Calculated properties

| crystal | system | method | Fermi-referenced Mo 3d5/2 XPS binding energy calibrated to a single measured peak [eV] | XPS chemical shift of Mo 3d5/2 from the substrate component [eV] | Mo 3d5/2 XPS shift due to initial-state effects, measured from the substrate's own peak [eV] | ΔBE_final(Mo 3d5/2) vs. substrate peak [eV] |
|---|---|---|---|---|---|---|
| clean Mo(110) surface | surface Mo atom (bonded to 10 Mo, and to O of the adsorbate; 0.1 Å above the adsorbate-free surface's top heavy atom; one of 2 alike) beside intact adsorbed MeCHO, adsorbate coverage of 0.89 per nm² | r²SCAN ΔSCF on r²SCAN+rVV10 geometries | 227.86 | -0.04 | 0.11 | -0.15 |